DFT results

| compound | space group | system | theory | remark | result | experiment |
|---|---|---|---|---|---|---|
| MoMn$_{3}$Ge$_{2}$C$_{2}$ | P3m1 | - | DFT (r2SCAN) | without LO-TO splitting | maximum zone-center phonon frequency (no LO-TO splitting) 559 1/cm | - |
| WRh$_{7}$ | Fm-3m | - | PET-MAD-S 1.6 (machine-learned potential) | - | bulk elastic modulus 264 GPa | - |
| MgCd$_{2}$Be$_{2}$Te$_{5}$ | I-4m2 | +3.38% shear deformation between [001] and [110] | hybrid DFT (HSE06) | - | calculated E$_{g}$ 2.42 eV | - |
| Sc$_{2}$SbTe | R-3m | - | SCAN+rVV10 | - | ΔH$_{f}$ -1.17 eV/atom | - |
| KTiF$_{2}$Cl$_{2}$ | P4/mmm | - | r2SCAN+rVV10 | - | magnetization M 0.17 μB per atom | - |
| NbO | Pm-3m | - | hybrid DFT (HSE06) | - | calculated E$_{g}$ 0.00 eV | band gap = 0 eV (NaCl type, a metal, no gap) |
| Sn3Ge8Si | P3m1 | - | optB88-vdW | - | ΔH$_{f}$ 0.09 eV/atom | - |
| Sr$_{6}$AlFeO$_{2}$ | Fm-3m | uniaxial [111] strain of -0.5% | DFT-PBEsol | - | minimum optical phonon frequency ω$_{min}$ at the Γ point (imaginary modes negative) -36.48 1/cm | - |
| LiTaO$_{2}$ | P6$_{3}$/mmc | - | DFT (LDA) | - | ΔH$_{f}$ -2.73 eV/atom | - |
| SrPdP | I4$_{1}$md | uniaxial [100] strain of -0.5% | DFT (r2SCAN) | - | minimum optical phonon frequency ω$_{min}$ at the Γ point (imaginary modes negative) 101.5 1/cm | - |
| GeClF | Pnma | - | rVV10 | without LO-TO splitting | maximum zone-center phonon frequency (no LO-TO splitting) 327 1/cm | - |
| AuPAs | P3m1 | - | hybrid DFT (HSE06) | - | minimum optical phonon frequency ω$_{min}$ at the Γ point (imaginary modes negative) 116.3 1/cm | - |
| HfTiNbSn | P4mm | - | hybrid DFT (HSE06) | - | elastic modulus C$_{13}$ 95.76 GPa; elastic modulus C$_{33}$ 204.8 GPa; elastic modulus C$_{44}$ 79.26 GPa; ν (Hill average) 0.307; longitudinal wave speed c$_{L}$ in a polycrystal 4.747 km/s; transverse acoustic velocity v$_{T}$ in polycrystalline form 2.507 km/s | - |
| La$_{2}$Se$_{3}$S | Imm2 | - | DFT-PBEsol | doubtful | electron band mass 0.64 mₑ | - |
| MgCdO2 | R3m | - | TASK | doubtful | orientationally averaged effective hole mass (harmonic average) 1.073 mₑ | - |
| BaMn$_{2}$Sn$_{2}$ | I4/mmm | +2.25% shear deformation between [100] and [001] | HISS | - | magnetization M 0.00 μB per atom | - |
| L10 NiFe | P4/mmm | -3% uniaxial strain along [100] | EAM (force field) | without LO-TO splitting | maximum zone-center phonon frequency (no LO-TO splitting) 496 1/cm | - |
| Ta$_{2}$TiVN$_{4}$ | P4mm | - | PBEsol+DMFT | - | largest long-lived d-shell local moment in the paramagnetic state 0.868 μB; max. instantaneous d moment 1.924 μB; quasiparticle mass enhancement 1.650 | - |
| K$_{2}$CrH$_{5}$ | P4/mmm | - | DFT (r2SCAN) | not the ground state; doubtful | orientationally averaged effective hole mass (harmonic average) 8.514 mₑ | - |
| CaGaH$_{5}$ | F-43m | - | DFT (r2SCAN) | - | orientationally averaged effective hole mass (harmonic average) 0.476 mₑ | - |
| CdSbBr | P2$_{1}$/m | - | rVV10 | - | orientationally averaged effective hole mass (harmonic average) 0.537 mₑ; G$_{VRH}$ 9.13 GPa; polycrystalline Young's modulus (Hill) 24.28 GPa; ν (Hill average) 0.330 | - |
| Sc$_{3}$Hf$_{2}$ZrRu$_{6}$ | Immm | - | vdW-DF2 | - | density of states N(E) averaged over approximately E$_{F}$ ± 0.4 eV 0.564 states/eV per atom; ScZrRu$_{2}$–ScHfRu$_{2}$ mixing energy (Fm-3m endmembers as reference) 0.099 meV/atom | - |
| Zr$_{2}$PdN | R3m | at the lattice parameters of Ti$_{2}$PdN | DFT (r2SCAN) | - | average nearest-neighbor distance 2.265 Å; mean distance d$_{avg}$ of the 3 nearest atoms from the Zr site 2.135 Å | - |
| TiNbSb | I4mm | - | DFT-PBEsol | - | intrinsic resistivity at 300 K 25.6 uOhm cm | - |